Computed values

1. w-aluminum nitride, complex formed by the aluminum vacancy and nitrogen-site sulfur, ground-state configuration in each charge state: HSE (remark: not checked against measurements) Ω$_{rel}$ at q = 0 10.8 Å³, slope of the defect formation energy versus biaxial strain in the (001) plane (tensile positive) for charge state 0 -156 meV/%, lowest slope of formation energy vs. tensile strain among defect orientations, uniaxial stress along [100], charge 0 -80 meV/%, strain derivative of the defect formation energy for uniaxial stress along [100] (tensile strain positive), charge state 0, maximum over defect orientations -43 meV/%
2. hafnon (hafnium silicate), complex formed by hafnium-site titanium and hafnium-site lanthanum, ground-state configuration in each charge state: HSEsol (remark: not checked against measurements) relaxation volume in charge state +1 with the Fermi level at the valence band maximum 11.5 Å³, defect relaxation volume in charge state +1 at E$_F$ = E$_{CBM}$ 15.1 Å³